Calculated properties

Formula & Space group & Method & Remark & Result \\
\hline
K$_3$P(10$\bar{1}$0)/trigonal Pr$_2$O$_3$(0001) interface & - & r2SCAN+rVV10 & - & W$_{sep}$ 0.458 J m-2; minimum distance across the interface d$_{min}$ 2.64 Å; interface dipole potential -1.40 eV \\
Pnma CaTiO3(010) on I41/amd TiO2(112), fit 2 & - & r2SCAN+rVV10 & - & W$_{sep}$ 1.40 J m-2; minimum distance across the interface d$_{min}$ 1.92 Å; interface dipole potential -0.590 eV \\
Fe$_{11}$Co$_7$Al$_2$ & #115 & r2SCAN & - & D$_{calc}$ 7.84 g/cm³; E$_{compound}$ − E$_{competing}$ phases 23 meV per atom; atomisation energy per atom 4.79 eV atom⁻¹; DOS(E$_F$) 0.33 per eV per atom \\
CaS(100) contacted by Hf$_2$S(0001) & - & r2SCAN+rVV10 with HSE06 band edges & this method failed a lab check: a barrier's change between two metals on one substrate & Schottky barrier height for electrons 0.145 eV; Schottky barrier height for holes 3.25 eV \\
a-Al$_{0.5}$Y$_{0.5}$O$_{0.91}$N$_{0.39}$ on 4H-SiC & - & dielectric-dependent PBE0 & a learned potential made the glass & calculated electronic band gap of the insulating layer 4.56 eV \\
MgF$_2$(100) grown on CaPtO$_3$(010) & - & r2SCAN+rVV10 with HSE06 band edges & - & valence band lineup (MgF$_2$ measured from CaPtO$_3$) -2.47 eV; conduction band lineup (MgF$_2$ measured from CaPtO$_3$) 4.05 eV \\
MgSb$_2$O$_6$(001) contacted by Ag(100), lattice match 2 & - & r2SCAN+rVV10 with HSE06 band edges & this method failed a lab check: a barrier's change between two metals on one substrate & Schottky barrier height for electrons 0.916 eV; Schottky barrier height for holes 2.36 eV \\
In0.5Al0.125Ga0.375As/In0.5Al0.5As on InP(001) & - & HSE06 with spin–orbit coupling & - & conduction band lineup (In$_{0.5}$Al$_{0.5}$As measured from In$_{0.5}$Al$_{0.125}$Ga$_{0.375}$As) 0.402 eV; valence band lineup (In$_{0.5}$Al$_{0.125}$Ga$_{0.375}$As measured from In$_{0.5}$Al$_{0.5}$As) 0.203 eV; calculated band gap of In$_{0.5}$Al$_{0.125}$Ga$_{0.375}$As 0.825 eV; calculated band gap of In$_{0.5}$Al$_{0.5}$As 1.43 eV \\